First-principles data

[r²SCAN+rVV10] Sr8As2N3 in C2/m, monoclinic: site moments (As) = 0.03 μB
[r²SCAN+U] sodium thallium neptunium fluoride NaTlNpF6 in P-31c, trigonal: site moments (Np) = 2.58 μB
[r2SCAN] barium gadolinium tantalate in C2/m, monoclinic: site moments (Gd) = 6.84 μB
[r²SCAN+rVV10] rubidium cobalt chromium telluride RbCoCrTe3 in P2_1/m, monoclinic: site moments (Co) = -2.15 μB, site moments (Cr) = 3.09 μB
[r2SCAN] intermetallic Mn3Pt in P6_3/mmc, hexagonal: site moments (Pt) = 0.08 μB
[r2SCAN] MnPdGe in P-62m: site moments (Mn) = 3.90 μB, site moments (Pd) = -0.04 μB
[r2SCAN] lithium cerium iron hydride Li2CeFeH8 in P2/m, monoclinic: site moments (Ce) = 0.86 μB, site moments (Fe) = -0.77 μB
[r2SCAN] Sc12In3Sn in P4/mmm: site moments (Sn) = -0.08 μB